ZrHfSSe3 (Cm), ultrathin sheet, 1-layer
functional: rev-vdW-DF2
EA: 5.4 eV

SiTe2 (P21/c), ultrathin sheet, 1-layer
functional: r2SCAN+rVV10
EA: 3.7 eV

BiSrSe2F, ultrathin sheet
functional: r2SCAN+rVV10
remark: doubtful: the cell's symmetry or starting geometry may have kept it from a lower structure
EA: 4.4 eV

HfBa2S2Se2 (I4/mmm), (100) facet, film 9.8 angstroms in thickness
functional: DFT-PBEsol
EA: 3.4 eV

GaAl4P2As3 (R3m), (11-20) surface, 7.9 Å film
functional: DFT-PBEsol
EA: 4.4 eV

wolframite-type MgMoO4 (P2/c), (010) surface, 17.1 Å film
functional: HISS
EA: 3.7 eV

KMnF4 (P21/c), (010) surface, 3.8 Å film
functional: BEEF-vdW
EA: 5.5 eV

Mg2Cd3SSe4 (R3m), (11-20) surface, 4.2 Å film
functional: HISS
EA: 3.3 eV

Na5HCl4 (I4/mmm), (100) surface, 5.9 Å film
functional: WC
EA: 1.4 eV

BiMgS2Br, (100)-oriented film, around 13 Å in thickness, indices relative to the ordered structure's axes, outermost Bi exchanged for Sb
functional: DFT-PBEsol
EA: 4.5 eV

PbTe2 (Pa-3), (001) facet, film 11.4 angstroms in thickness
functional: DFT-HSE06
EA: 3.6 eV

PdFr2Br6 (Fm-3m), (111) facet, film 12.4 angstroms in thickness
functional: DFT-PBEsol
EA: 5.1 eV

LaTeO4F (C2/m), (110) facet, film 11.8 angstroms in thickness
functional: DFT (LDA)
EA: 5.8 eV

ordered Mg0.5Zn0.5Te, (110)-oriented film, around 11 angstroms thick, outermost tellurium swapped out for selenium
functional: DFT-HSE06
EA: 3.4 eV

MgHgS2 (Cm), (010) surface, 4.1 Å film
functional: PBEsol+D3
EA: 3.9 eV

pyrite-type SnN2, (001) facet, film 12.7 angstroms in thickness
functional: HSE12s
EA: 3.3 eV

Sc2S2Se (Immm), (100) surface, 3.7 Å film
functional: DFT-PBEsol
EA: 4.3 eV

SbSeCl (C2/m), ultrathin sheet, 2-layer-thick film
functional: DFT (LDA)
EA: 5.1 eV

Sn2S3Te, sheet
functional: TM
remark: doubtful
EA: 5.6 eV

RhAsS (P213), (110) facet, film 4.1 angstroms in thickness
functional: DFT-r2SCAN
EA: 5.0 eV

BaSe2S (P-421m), (100) surface, 3.5 Å film
functional: DFT-HSE06
EA: 3.1 eV

AsSeCl, As_{Se}⁰ in a sheet, periodic cell with 36 atoms
functional: HSEsol
remark: doubtful
EA: 5.7 eV

ScCrO3 (Pnma), (001) surface, 5.0 Å film
functional: DFT-PBEsol
remark: not the ground state
EA: 3.8 eV

TaZrScO6 (P42nm), (100) facet, film 7.2 angstroms in thickness
functional: DFT-PBEsol
EA: 4.3 eV